First-principles data

Calculations on Ag2CdSnTe2Se2 in P1 with r²SCAN yield a formation energy per atom of -0.34 eV atom⁻¹.
With GGA-PBEsol, we obtain for the SrAg9Zn2(3 2 1) surface in I41/amd a surface energy of 0.99 J/m².
With r²SCAN, we obtain for the (110) surface of Ba2GeP2 in P21/c a surface energy of 0.55 J/m².
With r²SCAN, we obtain for triclinic Mn4Al11 a largest atomic magnetic moment of 2.62 μ_B, a μ_0M_s of 0.12 T and a magnitude of the spin polarisation of the Fermi-level density of states of 9 %.